We ran ωB97M-V//ωB97X-D3(BJ) on the protonolysis reaction HfF₄(g) + HCOOH(g) → Hf(HCOO)F₃(g) + HF(g) and found that its Eckart-barrier tunneling enhancement factor at the highest saddle point at 100 °C is 1, its Eckart-barrier tunneling enhancement factor at the highest saddle point at 200 °C is 1, its Eckart-barrier tunneling enhancement factor at the highest saddle point at 300 °C is 1 and its Eckart-barrier tunneling enhancement factor at the highest saddle point at 400 °C is 1.

We ran CCSD(T)//ωB97X-D3(BJ) on dissociative electron attachment to gas-phase GeHBr₂ yielding Br⁻ and GeHBr (remark: not checked against measurements) and found that its reaction threshold energy from thermochemistry at 0 K is -1.31 eV.

When an extra Ti atom on the surface of free-standing puckered monolayer GeS is calculated with dielectric-dependent range-separated hybrid r2SCAN (remark: the same atoms are lower as another defect; such values missed their lab check), the (+/2+) thermodynamic transition level above the valence band edge is 0.64 eV, the (+/2+) thermodynamic transition level below the conduction band edge is 2.82 eV, the ε(+2/+1) − E_vac is -5.50 eV, the (0/+) thermodynamic transition level above the valence band edge is 1.33 eV, the (0/+) thermodynamic transition level below the conduction band edge is 2.13 eV and the ε(+1/0) − E_vac is -4.81 eV.

We ran ωB97M-V//ωB97X-D3(BJ) on gas-phase elimination of atomic hydrogen from NHF₂⁺ yielding NF₂⁺ (remark: not checked against measurements) and found that its energy of dissociation at 0 K is 3.50 eV.

We ran r2SCAN+rVV10 on monoclinic HfO₂, space group P21/c, doped with indium (6.25% of cation sites) and containing 1.56% compensating oxygen vacancies (clamped to the polar phase's (111) plane at +2% biaxial strain, in its own lowest orientation, one quasi-random Hf30In2O63 cell) and found that its mean BEC of In is 3.52 e, its mean BEC of Hf is 5.13 e and its mean BEC of O is -2.55 e.

When Ti(NH2)I4 adsorbed on N/Ti-terminated TiN(100) is calculated with RPBE//rev-vdW-DF2 (remark: the same calculation in rev-vdW-DF2 missed its lab check), the formation energy w.r.t. Ti(s) + HI(g) + NH₃(g) + H₂(g) is -6.13 eV.

We ran r2SCAN + T-matrix and Boltzmann transport on a substitutional Fe impurity at the Al site (Fe_Al) in wurtzite aluminium nitride (charge -1, 4 unpaired electrons, no free-carrier scattering, 1e20 defects/cm³) (remark: this method missed its lab check on dopants that give free carriers; the defect's scattering is probably a little low; leaves out scattering by the defect's spin or reorientation) and found that its ⟨τph-def⁻¹⟩ at 2 THz (IFC perturbation only) is 0.28 ns⁻¹, its ⟨τph-def⁻¹⟩ at 3 THz (IFC perturbation only) is 1.6 ns⁻¹, its ⟨τph-def⁻¹⟩ at 4 THz (IFC perturbation only) is 9.5 ns⁻¹, its ⟨τph-def⁻¹⟩ at 6 THz (IFC perturbation only) is 110 ns⁻¹, its ⟨τph-def⁻¹⟩ at 8 THz (IFC perturbation only) is 85 ns⁻¹ and its ⟨τph-def⁻¹⟩ at 12 THz (IFC perturbation only) is 82 ns⁻¹.

When Si-H cleavage by OH⁻(aq) in SiH(SiH₃)₂-H (cluster model for Si) (no further explicit waters, etchant at 1 mol/L, associative path) is calculated with ωB97M-V/SMD//B3LYP-D4 (remark: this method missed its lab check; with so few waters the separated reactants lie too high, so the etchant seems too reactive), the electronic energy of the pre-reaction complex with respect to the separated reactants is -7.6 kJ/mol, the electronic energy of the first saddle point (Si–O bond formation) measured from the separated reactants is -5.1 kJ/mol, the electronic energy of INT (adduct) relative to infinitely separated reactants is -52.6 kJ/mol, the electronic energy of the second transition state (Si–H bond breaking with hydrogen transfer) with respect to the isolated reactants is -10.7 kJ/mol and the ΔEel(separated reactants → product complex) is -86.9 kJ/mol.